Computed values

gaseous Mo(NH2NH)Cl4 | ωB97M-V//ωB97X-D3(BJ) | ground-state spin multiplicity 2
gaseous Ga(allyl)2⁺, cation of: bis(allyl)gallium | ωB97M-V//ωB97X-D3(BJ) | spin multiplicity of the ground state 1
gaseous Se(SiMe3)⁺, cation of: (trimethylsilyl)selenium | ωB97M-V//ωB97X-D3(BJ) | spin multiplicity of the ground state 3
gaseous RhCp2, name: bis(cyclopentadienyl)rhodium | ωB97M-V//ωB97X-D3(BJ) | spin multiplicity of the ground state 2